Computed values

At the SevenNet-0 (machine-learned potential) level, tetragonal BaSrTi2O6 (BST 50/50) in P4/mmm (P4/mmm ordered phase, 33% dissimilar pairs) shows an energy relative to the Fm-3m order of -6.610 meV/atom.
According to rigid-ion Morse (force field), tetragonal BaCaTi2O6 in P4/mmm (P4/mmm ordered phase, 33% dissimilar pairs) has an energy relative to the Fm-3m order of -19.12 meV/atom.
At the SevenNet-0 (machine-learned potential) level, tetragonal BaPbNb2O6 in P4/mmm (P4/mmm ordered phase, 67% dissimilar pairs) shows an energy relative to the Fm-3m order of 2.288 meV/atom.
According to PBE, Sr2HfTiO6 in P4/mmm (P4/mmm order with 33% unlike pairs) (remark: doubtful: it includes the strain energy of another functional's geometry) has an energy relative to the Fm-3m order of 14.03 meV/atom.
At the LAK level, Pb2TiSnO6 in P4/mmm (P4/mmm order with 67% unlike pairs) (remark: doubtful: it includes the strain energy of another functional's geometry) shows an energy relative to the Fm-3m order of 6.073 meV/atom.
At the optB88-vdW level, tetragonal Cs2AgSbBr6 (caesium silver antimony bromide) in P4/mmm (P4/mmm ordered phase, 67% dissimilar pairs) (remark: doubtful: it includes the strain energy of another functional's geometry) shows an energy relative to the Fm-3m order of 25.81 meV/atom.
At the HSEsol level, Cs2NaYCl6 in P4/mmm (P4/mmm order with 33% unlike pairs) (remark: doubtful: it includes the strain energy of another functional's geometry) shows an energy relative to the Fm-3m order of 72.17 meV/atom.
According to PBEsol+D3, Cs2AgBiBr6 in P4/mmm (P4/mmm order with 33% unlike pairs) (remark: doubtful: it includes the strain energy of another functional's geometry) has an energy relative to the Fm-3m order of 77.44 meV/atom.
At the LDA level, tetragonal MnNi2Si in P42/mmc (remark: not the ground state; doubtful: it includes the strain energy of another functional's geometry) shows an energy relative to the Fm-3m order of 99.17 meV/atom.
At the PET-OMAD-S (machine-learned potential) level, tetragonal Cs2TlBiBr6 in P4/mmm (P4/mmm ordered phase, 67% dissimilar pairs) shows an energy relative to the Fm-3m order of 38.89 meV/atom.
According to r²SCAN, MgSr2TeO6 in P4/mmm (P4/mmm order with 33% unlike pairs) has an energy relative to the Fm-3m order of 249.7 meV/atom.
At the HSE06 level, tetragonal Cs2LiYCl6 (caesium lithium yttrium chloride) in P4/mmm (P4/mmm ordered phase, 33% dissimilar pairs) (remark: doubtful: it includes the strain energy of another functional's geometry) shows an energy relative to the Fm-3m order of 70.14 meV/atom.